DFT results

A defect pair of substitutional germanium on the aluminum site and an oxygen monovacancy (Ge<sub>Al</sub>–V<sub>O</sub>) in sapphire (aluminium oxide) (charge 0, spin 1/2, about C1 symmetry, nucleus: Al with 5 O at 1.82 to 1.98 Å, 3.18 Å from the atom with the most spin) was studied in HSE06, where its quadrupole coupling eQVzz/h of ²⁷Al equals 3.90 MHz, its field-gradient asymmetry η equals 0.19, its net spin on the atom (in its Voronoi cell) equals 0.107 electrons, its net s spin on the atom (in its PAW sphere) equals 0.011 electrons, its net p spin on the atom (in its PAW sphere) equals 0.018 electrons and its net d spin on the atom (in its PAW sphere) equals 0.008 electrons.

A defect pair of substitutional oxygen on the nitrogen site and an aluminum monovacancy (O<sub>N</sub>–V<sub>Al</sub>) in AlN (aluminum nitride) (charge 0, spin 1, about Cs symmetry, nucleus: Al with 4 N at 1.88 to 1.89 Å, 1.88 Å from the atom with the most spin, mean of 2 alike) was studied in PBEsol on HSE06 geometries, where its quadrupole coupling eQVzz/h of ²⁷Al equals 2.63 MHz and its net spin on the atom (in its Voronoi cell) equals 0.005 electrons.